Calculated properties

formula; symmetry; theory; remark; result
CaLa₃Sb₂Te₃; P6₃/mcm, No. 193; DFT (PBE); -; theoretical band gap 0.00 eV
Ti₃Sb; Fm3̄m, No. 225; DFT (PBE); -; "density 6.26 g/cm³; cohesive energy 4.85 eV/atom; states at Fermi level 1.54 per eV per atom"
Mn₁₀Ir₁₆P₃; P4/mmm, No. 123; r2SCAN meta-GGA; the magnetic order is undecided; "largest atomic moment 3.49 μB; magnetisation 0.00 T; size of the spin polarisation at Fermi level 0.0 %; lead of parallel spins over the best other order -321 meV per magnetic atom"
enargite-type Cu₃PS₄; -; HSE06 hybrid DFT; -; net magnetic moment 0.00 μB/atom